{"compound": "fluorinated bixbyite Y2O3(111) surface (3.1 bridging F/nm²)", "system": "surface Y atom (bonded to 5 O, and to 2 O of the adsorbate; 1.4 Å below the adsorbate-free surface's top heavy atom) beside reacted acetylacetone (enol) (split into C5H7O2 (on Y) and H (on O)), coverage 0.52 per nm²", "method": "r²SCAN+rVV10", "remark": "other products may be lower", "shortest bond length Y-O [Å]": 2.18, "longest bond length Y-O [Å]": 2.48, "shortest bond length Y-O (to the adsorbate) [Å]": 2.30, "longest bond length Y-O (to the adsorbate) [Å]": 2.59}